crystal & symmetry & functional & result \\
\hline
quadruple perovskite EuCu$_{3}$Fe$_{4}$O$_{12}$ & - & r2SCAN+U & m$_{e}$* (DOS) 7.8 mₑ; conduction band effective density of states N$_{c}$ at 300 K 5.5e+20 cm⁻³; energy separation to the next conduction band of the same spin 0.79 eV; effective mass of holes 2.6 mₑ; valence-band density-of-states effective mass 4.4 mₑ; effective density of states in the valence band at 300 K 2.3e+20 cm⁻³ \\
Pd3P2S8 & P-3m1 & r2SCAN+rVV10 & m$_{e}$* (DOS) 2.2 mₑ; conduction band effective density of states N$_{c}$ at 300 K 8.1e+19 cm⁻³; ΔE to next CB 0.20 eV; effective mass of holes 1.8 mₑ; valence-band density-of-states effective mass 3.3 mₑ; effective density of states in the valence band at 300 K 1.5e+20 cm⁻³ \\
Ni$_{3}$OF$_{5}$ & P2/m & r2SCAN+U & m$_{e}$* (DOS) 5.5 mₑ; conduction band effective density of states N$_{c}$ at 300 K 3.3e+20 cm⁻³; energy separation to the next conduction band of the same spin 0.01 eV; ΔE from CBM to opposite-spin CBM 3.38 eV; effective mass of holes 3.5 mₑ; valence-band density-of-states effective mass 4.9 mₑ \\
C$_{15}$H$_{11}$BrO$_{2}$S & P-1 & r2SCAN+rVV10 & m$_{e}$* (DOS) 4.8 mₑ; conduction band effective density of states N$_{c}$ at 300 K 2.6e+20 cm⁻³; ΔE to next CB 0.14 eV; effective mass of holes 5.7 mₑ; valence-band density-of-states effective mass 7.4 mₑ; effective density of states in the valence band at 300 K 5.1e+20 cm⁻³ \\
C$_{16}$H$_{20}$FeLiN & P-1 & r2SCAN+rVV10 & m$_{e}$* (DOS) 8.8 mₑ; conduction band effective density of states N$_{c}$ at 300 K 6.5e+20 cm⁻³; ΔE to next CB 0.00 eV; effective mass of holes 20 mₑ; valence-band density-of-states effective mass 15 mₑ; effective density of states in the valence band at 300 K 1.4e+21 cm⁻³ \\
CsPmCdTe$_{3}$ & Cmcm & r2SCAN+rVV10 & m$_{e}$* (DOS) 0.82 mₑ; conduction band effective density of states N$_{c}$ at 300 K 1.9e+19 cm⁻³; ΔE to next CB 0.14 eV; effective mass of holes 0.50 mₑ; valence-band density-of-states effective mass 0.76 mₑ; effective density of states in the valence band at 300 K 1.7e+19 cm⁻³ \\
Np(HF$_{2}$)F$_{4}$ & C2/m & r2SCAN+rVV10 & m$_{e}$* (DOS) 21 mₑ; conduction band effective density of states N$_{c}$ at 300 K 2.5e+21 cm⁻³; energy separation to the next conduction band of the same spin 0.14 eV; ΔE from CBM to opposite-spin CBM 0.44 eV; valence-band density-of-states effective mass 21 mₑ; effective density of states in the valence band at 300 K 2.5e+21 cm⁻³ \\
CsCO & I4/mmm & DFT-r2SCAN & m$_{e}$* (DOS) 0.62 mₑ; conduction band effective density of states N$_{c}$ at 300 K 1.2e+19 cm⁻³; ΔE to next CB 0.31 eV; effective mass of holes 4.6 mₑ; valence-band density-of-states effective mass 14 mₑ; effective density of states in the valence band at 300 K 1.3e+21 cm⁻³ \\
C$_{18}$H$_{20}$O$_{4}$ & P-1 & r2SCAN+rVV10 & m$_{e}$* (DOS) 1.7 mₑ; conduction band effective density of states N$_{c}$ at 300 K 5.5e+19 cm⁻³; ΔE to next CB 0.21 eV; effective mass of holes 4.2 mₑ; valence-band density-of-states effective mass 7.8 mₑ; effective density of states in the valence band at 300 K 5.5e+20 cm⁻³ \\
RbSH·H$_{2}$O & Cmc2$_{1}$ & r2SCAN+rVV10 & m$_{e}$* (DOS) 0.41 mₑ; conduction band effective density of states N$_{c}$ at 300 K 6.6e+18 cm⁻³; ΔE to next CB 1.38 eV; effective mass of holes 3.8 mₑ; valence-band density-of-states effective mass 4.1 mₑ; effective density of states in the valence band at 300 K 2e+20 cm⁻³ \\
CuCrHfS4 & Imma & DFT-r2SCAN & m$_{e}$* (DOS) 0.35 mₑ; conduction band effective density of states N$_{c}$ at 300 K 5.3e+18 cm⁻³; energy separation to the next conduction band of the same spin 0.20 eV; effective mass of holes 0.83 mₑ; valence-band density-of-states effective mass 1.3 mₑ; effective density of states in the valence band at 300 K 3.7e+19 cm⁻³ \\
CuN$_{4}$H$_{12}$I$_{4}$ & C2/m & r2SCAN+rVV10 & m$_{e}$* (DOS) 14 mₑ; conduction band effective density of states N$_{c}$ at 300 K 1.3e+21 cm⁻³; energy separation to the next conduction band of the same spin 0.00 eV; ΔE from CBM to opposite-spin CBM 0.00 eV; effective mass of holes 2.9 mₑ; valence-band density-of-states effective mass 2.4 mₑ \\
Ba$_{2}$SnS$_{4}$ & P2$_{1}$/c & r2SCAN+rVV10 & m$_{e}$* (DOS) 0.50 mₑ; conduction band effective density of states N$_{c}$ at 300 K 8.9e+18 cm⁻³; ΔE to next CB 0.27 eV; effective mass of holes 3.9 mₑ; valence-band density-of-states effective mass 5.4 mₑ; effective density of states in the valence band at 300 K 3.1e+20 cm⁻³ \\
C$_{12}$H$_{8}$Br$_{2}$O & Ccc2 & r2SCAN+rVV10 & m$_{e}$* (DOS) 2.8 mₑ; conduction band effective density of states N$_{c}$ at 300 K 1.2e+20 cm⁻³; ΔE to next CB 0.42 eV; effective mass of holes 3.1 mₑ; valence-band density-of-states effective mass 6.9 mₑ; effective density of states in the valence band at 300 K 4.5e+20 cm⁻³ \\
Rb$_{4}$Ac$_{3}$BiS$_{8}$ & R-3m & r2SCAN+rVV10 & m$_{e}$* (DOS) 0.76 mₑ; conduction band effective density of states N$_{c}$ at 300 K 1.7e+19 cm⁻³; ΔE to next CB 0.00 eV; effective mass of holes 2.1 mₑ; valence-band density-of-states effective mass 7.6 mₑ; effective density of states in the valence band at 300 K 5.2e+20 cm⁻³ \\
BaMn$_{2}$Sb$_{2}$ & I4/mmm & r2SCAN+rVV10 & m$_{e}$* (DOS) 0.63 mₑ; conduction band effective density of states N$_{c}$ at 300 K 1.2e+19 cm⁻³; energy separation to the next conduction band of the same spin 0.02 eV; effective mass of holes 0.80 mₑ; valence-band density-of-states effective mass 2.0 mₑ; effective density of states in the valence band at 300 K 7.3e+19 cm⁻³ \\
EuHf(AsO$_{4}$)$_{2}$ & C2 & DFT-r2SCAN & m$_{e}$* (DOS) 0.59 mₑ; conduction band effective density of states N$_{c}$ at 300 K 1.1e+19 cm⁻³; energy separation to the next conduction band of the same spin 0.05 eV; valence-band density-of-states effective mass 46 mₑ; effective density of states in the valence band at 300 K 7.7e+21 cm⁻³; spacing between the uppermost valence band and the next one of like spin 0.00 eV \\
SrCa$_{2}$PbSe$_{4}$ & P2/m & r2SCAN+rVV10 & m$_{e}$* (DOS) 0.76 mₑ; conduction band effective density of states N$_{c}$ at 300 K 1.7e+19 cm⁻³; ΔE to next CB 0.04 eV; effective mass of holes 0.89 mₑ; valence-band density-of-states effective mass 1.2 mₑ; effective density of states in the valence band at 300 K 3.5e+19 cm⁻³ \\
MnAu$_{2}$I$_{4}$ & I-42m & r2SCAN+U+rVV10 & m$_{e}$* (DOS) 0.23 mₑ; conduction band effective density of states N$_{c}$ at 300 K 2.8e+18 cm⁻³; energy separation to the next conduction band of the same spin 0.70 eV; effective mass of holes 1.1 mₑ; valence-band density-of-states effective mass 1.8 mₑ; effective density of states in the valence band at 300 K 6.1e+19 cm⁻³ \\
Cs2RaBr4 & I-42d & r2SCAN+rVV10 & m$_{e}$* (DOS) 0.32 mₑ; conduction band effective density of states N$_{c}$ at 300 K 4.6e+18 cm⁻³; ΔE to next CB 0.70 eV; effective mass of holes 3.9 mₑ; valence-band density-of-states effective mass 7.8 mₑ; effective density of states in the valence band at 300 K 5.4e+20 cm⁻³ \\
NiAl2S4 & Imma & DFT-r2SCAN & m$_{e}$* (DOS) 1.2 mₑ; conduction band effective density of states N$_{c}$ at 300 K 3.2e+19 cm⁻³; energy separation to the next conduction band of the same spin 0.08 eV; effective mass of holes 0.72 mₑ; valence-band density-of-states effective mass 1.5 mₑ; effective density of states in the valence band at 300 K 4.7e+19 cm⁻³ \\
FeOF & P2$_{1}$/c & r2SCAN+U & m$_{e}$* (DOS) 7.6 mₑ; conduction band effective density of states N$_{c}$ at 300 K 5.2e+20 cm⁻³; energy separation to the next conduction band of the same spin 0.07 eV; effective mass of holes 2.4 mₑ; valence-band density-of-states effective mass 4.1 mₑ; effective density of states in the valence band at 300 K 2.1e+20 cm⁻³ \\
BaLaAgSe$_{2}$S & Cmcm & r2SCAN+rVV10 & m$_{e}$* (DOS) 0.72 mₑ; conduction band effective density of states N$_{c}$ at 300 K 1.5e+19 cm⁻³; ΔE to next CB 0.36 eV; effective mass of holes 1.0 mₑ; valence-band density-of-states effective mass 1.3 mₑ; effective density of states in the valence band at 300 K 3.6e+19 cm⁻³ \\
KCuF$_{6}$ & C2/m & DFT-r2SCAN & m$_{e}$* (DOS) 5.3 mₑ; conduction band effective density of states N$_{c}$ at 300 K 3.1e+20 cm⁻³; ΔE to next CB 0.17 eV; effective mass of holes 4.2 mₑ; valence-band density-of-states effective mass 5.2 mₑ; effective density of states in the valence band at 300 K 2.9e+20 cm⁻³ \\